1. Sc6MgZnO2 [Fm-3m]: SevenNet-l3i5 (machine-learned potential) Hill-averaged shear modulus G_H 36.99 GPa, aggregate Young's modulus Y (VRH) 99.30 GPa, highest zone-center phonon frequency of the computed cell 485.0 cm⁻¹, mixing enthalpy with respect to Pm-3m Sc3ZnO and Pm-3m Sc3MgO 7.660 meV per atom, polycrystalline Poisson's ratio ν (Hill average) 0.342, longitudinal wave speed c_L in a polycrystal 6.434 km/s
2. Y2FeC2 [C2/m, #12]: PBEsol+DMFT long-time d-shell moment in the paramagnet (maximum over sites) 0.731 Bohr magnetons, largest instantaneous d-shell moment m_inst 1.879 Bohr magnetons, QP mass enhancement 1.818
3. La3Ag2Zn [P4/mmm, #123], (110) facet, 10.6 Å thick film: r2SCAN+SOC electronic DOS in a window of about ±0.2 eV centered on the Fermi energy 0.982 states/eV per atom
4. Sc3In2Te6 [C2/m]: LDA calculated bandgap 0.00 eV
5. PtSeTe [C2/m, #12]: r2SCAN+D3(BJ) electronic DOS in a window of about ±0.4 eV centered on the Fermi energy 0.310 states/eV per atom
6. MgZn3Se2TeS [Cm, #8]: r²SCAN atomic volume 24.1 Å3/atom
7. Ca2Ir4Ga3Al [P-4m2, #115], neutral Ga vacancy defect (4-fold site), 30-atom simulation cell: HSEsol electronic DOS in a window of about ±0.4 eV centered on the Fermi energy 0.343 states/eV per atom
8. NaLiSn2Br6 [R3], Ga substituting for Sn (site 1 of 2), 1 in 6: GGA-PBEsol (remark: doubtful: the moment doesn't fit the electron count, so bands are partly filled on this k-mesh) total spin magnetic moment of the cell 0.556 Bohr magnetons, highest spin magnetic moment among all atomic sites 0.175 Bohr magnetons
9. ordered In0.75Ga0.25Bi [P-43m, #215], Al substitutional on Ga, on 1 of 4 sublattice sites: GGA-PBEsol electronic DOS in a window of about ±0.4 eV centered on the Fermi energy 0.483 states/eV per atom
10. Pt3Ag2 [P1, #1], neutral Ag vacancy defect (site 2 of 4), 30-atom simulation cell: r2SCAN+SOC electronic DOS in a window of about ±0.4 eV centered on the Fermi energy 0.809 states/eV per atom
11. alpha-PbO [P4/nmm, #129], Nb substitutional on Pb, on 1 of 16 sublattice sites: r2SCAN+rVV10 (remark: doubtful) ΔE_sub -0.61 eV
12. La3CoAl3Si2 [P-62m, #189], (10-10) facet, 12.2 Å thick film: HSE06 (remark: doubtful: it includes the strain energy of another functional's geometry) E_surf 1.11 J m⁻²
13. BaBeAsH [P3m1, #156]: revTPSS atomic volume 18.2 Å3/atom
14. Pu2O3 [P-3m1, #164], neutral H at an interstitial site, 30-atom simulation cell: GGA-PBEsol max. displacement of host atoms 0.122 Å
15. Mg2PdGa8 [P4/mmm, #123], neutral Pd on the Mg site, 33-atom simulation cell: GGA-PBEsol electronic DOS in a window of about ±0.4 eV centered on the Fermi energy 0.360 states/eV per atom
16. Rb2P2MnS6 [P21/c, #14], (010) facet, 6.1 Å thick film: GAM (remark: doubtful: it includes the strain energy of another functional's geometry) E_surf 0.14 J m⁻²
17. CaHf4S8 [R-3m, #166], Ti substitutional on Hf (site 1 of 2), on 1 of 8 sublattice sites: MACE-MPA-0 (machine-learned potential) ΔE_sub 0.53 eV
18. LaAlB2O6 [R-3, #148], Y substitutional on La, on 1 of 4 sublattice sites: HSE06 calculated largest E_g near the Fermi energy 7.162 eV, calculated E_gap (HOMO-LUMO) 7.162 eV
19. Sc3HfCu2 [P4mm]: SevenNet-l3i5 (machine-learned potential) C44 30.87 GPa, polycrystalline Poisson's ratio ν (Hill average) 0.329, longitudinal wave speed c_L in a polycrystal 4.072 km/s, transverse sound velocity v_t of the polycrystalline aggregate 2.055 km/s, Debye temperature Θ_D from the average sound velocity 256.0 K
20. In3GaSe4 [Cm], Zn substituting for In (site 3 of 3), 1 in 12: rVV10 (remark: doubtful: it relaxed to a cell whose proportions differ from the given one's by over 8%) ΔE_sub 0.32 eV
21. Y2IrSi2 [C2/m], Ge substituting for Si (next to 1 Ir, 1 Si and 7 Y), 1 in 12: GGA-PBEsol ΔE_sub -0.05 eV
22. Sr2HfS4 [Pbam, #55], (100) facet, 18.2 Å thick film: rev-vdW-DF2 EA 3.90 eV
23. CoTeBr [C2/m, #12], atomically thin sheet, number of layers: 3: optPBE-vdW E_vac − E_VBM 5.21 eV
24. MnFeAl2 [Cmcm], (110) surface, 12.2 Å film: r²SCAN (remark: doubtful) work function 4.64 eV
25. BaPt2Al2 [I4/mmm, #139], Pd substitutional on Pt, 25% Pd-doped: WC electronic DOS in a window of about ±0.4 eV centered on the Fermi energy 0.519 states/eV per atom
26. cubic SrTiO3, Mn substitutional on Ti, on 1 of 8 sublattice sites: r²SCAN total spin magnetic moment of the cell 3.001 Bohr magnetons, highest spin magnetic moment among all atomic sites 2.749 Bohr magnetons
27. Mg2Zn2Se3Te [Cm, #8], (010) facet, 8.3 Å thick film: r2SCAN+D3(BJ) E_vac − E_VBM 6.08 eV
28. Pb6S5Te [P-3m1, #164], Bi substitutional on S (site 2 of 3), on 1 of 15 sublattice sites: GGA-PBEsol (remark: doubtful: the moment doesn't fit the electron count, so bands are partly filled on this k-mesh) total spin magnetic moment of the cell 0.778 Bohr magnetons, highest spin magnetic moment among all atomic sites 0.128 Bohr magnetons
29. Fe4Al3 [I4/mmm, #139], (001) facet, 9.8 Å thick film: GGA-PBEsol E_surf 1.25 J m⁻²
30. NiWO4 [P21/c, #14], (010) facet, 4.7 Å thick film: HSE06 E_vac − E_VBM 9.08 eV
31. La2Pd3Zn4Al [P-4m2, #115], neutral Zn vacancy defect (site 2 of 3), 30-atom supercell, elemental reference states: PET-MAD-S 1.6 (machine-learned potential) formation enthalpy 1.16 eV
32. InGaNAs [Cm, #8], P substitutional on N (next to 1 Ga and 3 In), on 1 of 8 sublattice sites: GGA-PBEsol electronic DOS in a window of about ±0.4 eV centered on the Fermi energy 0.161 states/eV per atom